Calculated properties

## InAlPAs (space group No. 24), Cd_Al, 1 of 8 replaced
MACE-MPA-0 (machine-learned potential) results
substitutional energy: 1.1 eV